## WMoSi4 (No. 123)
DFT (LDA) results
heat of formation: -0.52 eV atom⁻¹

## Mo4VRu (P4/mmm)
DFT-PBEsol results
atomic volume: 14.7 Å³ per atom